{"formula": "PtCu2.25Fe0.75", "sg": "Pm-3m", "case": "substitutionally disordered alloy", "xc": "DFT-r2SCAN", "mixing energy per atom (ΔE_mix) [meV per atom]": 7.5, "ΔH_mix/[x(1 − x)] [eV per shared site]": 0.053, "net spin magnetic moment per atom [Bohr magnetons per atom]": 0.67, "density [g/cm^3]": 12.42, "relative volume deviation from Vegard's law [%]": 0.3}
{"formula": "ZnGa4As4S", "sg": "R3m", "case": "N_S", "xc": "r2SCAN with HSE06 band edges", "(0/−) defect level above the top of the valence band [eV]": 0.04, "(0/−) defect level below the bottom of the conduction band [eV]": 1.39}
{"formula": "Ga2AlN3", "sg": "Imm2", "case": "Mg on Ga's site", "xc": "r2SCAN with HSE06 band edges", "remark": "further charges may be stable", "number of unpaired spins in charge state 0": 1, "number of unpaired spins in charge state -1": 0.00}
{"formula": "copper monoiodide (10-10)", "sg": "P-3m1", "case": "terminated by CuI over CuI, from the bulk band edges", "xc": "DFT-HSE06", "electron affinity χ [eV]": 3.05, "experimental value": "CuI (F-43m): electron affinity 2.1 eV"}
{"formula": "CuSbS3", "sg": "R-3", "case": "Sb_S, at the allowed chemical potentials that minimize its formation energy", "xc": "r2SCAN+rVV10 with HSE06 band edges", "remark": "further charges may be stable", "defect formation energy at mid-gap [eV]": 2.09}
{"formula": "SmSbTe", "sg": "P4/nmm", "case": "(001) surface, ending in Te over Sm", "xc": "r2SCAN+rVV10", "E_surf [J/m²]": 0.50}
{"formula": "CuCrO4", "sg": "Imma", "xc": "r2SCAN+rVV10", "cell volume per atom [Å^3/atom]": 11.5}
{"formula": "Nd(IO3)3", "sg": "P21/c", "case": "F on O's site, site 4e at 0.13 0.6 0.49", "xc": "r2SCAN with HSE06 band edges", "remark": "further charges may be stable; 4f levels left out", "(+/−) defect level above the top of the valence band [eV]": 2.72, "(+/−) defect level below the bottom of the conduction band [eV]": 2.18}
{"formula": "Sn2P2Se6", "sg": "P21/c", "case": "Sb on Se's site, site 4e at 0.29 0.7 0.96", "xc": "r2SCAN+rVV10 with HSE06 band edges", "remark": "further charges may be stable", "(3+/−) defect level above the top of the valence band [eV]": 0.56, "(3+/−) defect level below the bottom of the conduction band [eV]": 1.15}
{"formula": "Ta6MoIr", "sg": "I4/mmm", "case": "(101) surface, ending in half a plane of Ta over Ta, Ta and Mo", "xc": "DFT-r2SCAN", "electron work function [eV]": 3.94}
{"formula": "MgZn3Se4", "sg": "I-42m", "case": "neutral Mg vacancy, Mg-rich", "xc": "DFT-r2SCAN", "unrelaxed formation energy E_f [eV]": 5.40, "ΔM_net [μB]": 0.0}
{"formula": "Sr2GaSbO6", "sg": "I4/m", "case": "neutral O vacancy, site 8h at 0.22 0.28 0, O-rich", "xc": "DFT-r2SCAN", "unrelaxed formation energy E_f [eV]": 4.73, "ΔM_net [μB]": 0.0}
{"formula": "CsC3N3Se3", "sg": "C2/c", "xc": "r2SCAN+rVV10", "exfoliation energy [meV/Å²]": 21.2, "exfoliation energy per atom [meV per atom]": 43, "ionisation energy of the monolayer [eV]": 5.47, "electron affinity of the monolayer [eV]": 3.65}
{"formula": "YNi2Si", "sg": "Pnma", "case": "neutral Ni vacancy, Ni-rich", "xc": "DFT-r2SCAN", "unrelaxed formation energy E_f [eV]": 1.46, "ΔM_net [μB]": 0.0}
{"formula": "Ba3Si2As4", "sg": "C2/c", "case": "V_Ba, site 4e, (x, y, z) = (0, 0.06, 0.25), μ limit with the lowest defect E_form", "xc": "r2SCAN+rVV10 with HSE06 band edges", "defect formation energy at mid-gap [eV]": 2.15}
{"formula": "bulk Janus 2H-molybdenum sulfoselenide", "case": "V_S", "xc": "r2SCAN+rVV10 with HSE06 band edges", "number of unpaired spins in charge state 0": 0.00, "number of unpaired spins in charge state -1": 1}